First-principles data

IrNiKCl6 [P312] | r2SCAN+U+rVV10 | site moments (Ni) 1.68 μB | site moments (Cl) 0.04 μB
ZrNbAl [I4/mmm] | r2SCAN meta-GGA | mean Bader basin volume (Zr) 17.7 Å³ | mean Bader basin volume (Nb) 19.3 Å³ | mean Bader basin volume (Al) 21.3 Å³
CaIrF6·2H2O [P21/c] | r2SCAN meta-GGA | electron density of states mass 25 m_e | effective density of conduction states at 300 K 3.2e+21 per cm³ | distance to the next conduction band of its spin 0.00 eV | hole mass 13 m_e | hole density of states mass 9.1 m_e | effective density of valence states at 300 K 6.9e+20 per cm³
Mn3C2 [R-3c] | r2SCAN meta-GGA | permittivity at 633 nm (ε1) 5.8 | permittivity at 633 nm (ε2) 24
TaZr4Sc3N8 [R-3m] | r2SCAN meta-GGA | unscreened plasma energy of free electrons 6.04 eV | least unscreened plasma energy over polarisations 5.94 eV | lowest plasmon 2.77 eV | width of clear window above plasmon 0.00 eV | plasmonic quality −ε1/ε2 at 633 nm 6.3 | sunlight absorbed by an opaque piece 20 %
Li4PbCu3F12 [Im-3] | r2SCAN shifted to the HSE06 gap | onset of direct absorption at 10 per μm 7.19 eV | direct absorption at 589 nm 0.00 per μm | efficiency of an ideal solar cell 0.5 μm thick by direct absorption 0.0 %
Pa2SBr2 [R-3m] | r2SCAN+rVV10 | formation energy -1.5 eV/atom
BaSrMgCl6 [P-31c] | r2SCAN+rVV10 | hole mass (in the ab plane) 19 m_e | hole mass (along c) 2.5 m_e
In2AgMgSc4 [R-3m] | r2SCAN meta-GGA | volume 22 Å³/atom
MnCrP [P-62m] | r2SCAN meta-GGA | interband ε2 (0.5 eV) 25 | interband ε2 (0.75 eV) 31 | interband ε2 (1 eV) 25 | interband ε2 (1.25 eV) 26 | interband ε2 (1.5 eV) 26 | interband ε2 (2 eV) 19
Ni4GeSi3 [Pm] | r2SCAN meta-GGA | formation energy -0.4 eV/atom
InPd5LaP2 [P4/mmm] | r2SCAN meta-GGA | states at the Fermi level per eV per atom of its element (La 5d) 0.47 | states at the Fermi level per eV per atom of its element (La 4f) 0.061 | states at the Fermi level per eV per atom of its element (Pd 4d) 0.33 | states at the Fermi level per eV per atom of its element (In 5s) 0.058 | states at the Fermi level per eV per atom of its element (In 5p) 0.64 | states at the Fermi level per eV per atom of its element (P 3p) 0.24
InAu4Ca [Cmcm] | r2SCAN meta-GGA | computed band gap with spin-orbit coupling 0.00 eV
Zn2Pt2Ti3 [Cmmm] | r2SCAN meta-GGA | states at the Fermi level per eV per atom of its element (Ti 3d) 0.81 | states at the Fermi level per eV per atom of its element (Pt 5d) 0.17 | states at the Fermi level per eV per atom of its element (Zn 3d) 0.014
AgMn3Cr8S16 [R3m] | r2SCAN meta-GGA | electrons per atom (filled shells, Ag 4d) 9.7 | band centre from the Fermi level (filled shells, Ag 4d) -3.60 eV | electrons per atom (filled shells, Mn 3d) 5.2 | band centre from the Fermi level (filled shells, Mn 3d) -3.17 eV | electrons per atom (filled shells, Cr 3d) 4.7 | band centre from the Fermi level (filled shells, Cr 3d) -2.31 eV
CeHPo [P-6m2] | r2SCAN meta-GGA | electrons per atom (filled shells, Ce 5d) 2.0 | band centre from the valence band top (filled shells, Ce 5d) -2.76 eV | electrons per atom (filled shells, Ce 4f) 1.2 | band centre from the valence band top (filled shells, Ce 4f) -0.29 eV | electrons per atom (filled shells, H 1s) 1.2 | band centre from the valence band top (filled shells, H 1s) -3.43 eV